First-principles data

Q: What does hybrid DFT (HSE06) give for tetragonal ordered In$_{0.5}$Al$_{0.5}$P$_{0.25}$As$_{0.75}$ (P$\bar{4}$m2, tetragonal)?
A: The calculated band gap E$_g$ is 1.66 eV.

Q: What does hybrid DFT (HSE06) give for Th2N2Se (P-3m1) (+2% uniaxial strain along [1-100], other dimensions held)?
A: The calculated band gap E$_g$ is 2.40 eV.

Task: estimate the optB88-vdW result for ZrV4W (F-43m) (at 3 GPa).
Answer: calculated band gap E$_g$ 0.00 eV

Q: What does DFT-PBEsol give for In5Sb3S3 (Pmm2)?
A: The calculated band gap E$_g$ is 0.00 eV.

Task: estimate the DD-r²SCANH result for trigonal MgNaTeI (P3m1, trigonal).
Answer: calculated band gap E$_g$ 4.33 eV

Task: estimate the DFT-PBEsol result for orthorhombic strontium zirconium trioxide (SrZrO$_3$) (Pnma, orthorhombic) (+2.25% [010]/[100] shear strain).
Answer: calculated band gap E$_g$ 3.72 eV

Task: estimate the OFR2 result for tetragonal Al$_4$CuMo (I4/mmm, tetragonal) (keeping the TiCuAl$_4$ lattice).
Answer: calculated band gap E$_g$ 0.00 eV

Q: What does DFT-PBEsol give for tetragonal Zr$_2$YN$_3$ (I4/mmm, tetragonal) (+0.5% (001) biaxial strain)?
A: The calculated band gap E$_g$ is 0.00 eV.

Q: What does DFT (r2SCAN) give for rhombohedral CrRbS$_2$ (R3m, rhombohedral) (-2% (10$\bar{1}$0) biaxial strain)?
A: The calculated band gap E$_g$ is 1.75 eV.

Q: What does AM05 give for Cs2Ag2SeTe (P-6m2) (remark: doubtful: the gap is so narrow that the bands may be crossed or inverted)?
A: The calculated band gap E$_g$ is 0.14 eV.

Task: estimate the DFT-PBEsol result for orthorhombic Al$_2$GaYN$_4$ (Pmm2, orthorhombic) (+2.4% [010] uniaxial strain).
Answer: calculated band gap E$_g$ 1.98 eV

Q: What does hybrid DFT (HSE06) give for tetragonal SnAg$_2$MgTe$_4$ (I$\bar{4}$, tetragonal) (under uniaxial strain of +2.4% in the [100] direction, other dimensions fixed)?
A: The calculated band gap E$_g$ is 1.08 eV.

Q: What does MVS give for rhombohedral HfAl$_2$MgO$_6$ (R3, rhombohedral) (keeping the MgGa$_2$HfO$_6$ lattice)?
A: The calculated band gap E$_g$ is 5.97 eV.

When unstrained SnGaKS4 (cubic, Pa-3) is measured, the band gap is 2.1 eV.
Q: What does hybrid DFT (HSE06) give for tetragonal SnGaKS$_4$ (I$\bar{4}$, tetragonal) (+1.5% (001) biaxial strain)?
A: The calculated band gap E$_g$ is 3.43 eV.

Task: estimate the HSEsol result for monoclinic Zr$_2$TiWS$_8$ (C2/m, monoclinic).
Answer: calculated band gap E$_g$ 0.00 eV

Task: estimate the MS2 result for tetragonal VYSe$_4$ (I4$_1$/amd, tetragonal).
Answer: calculated band gap E$_g$ 0.60 eV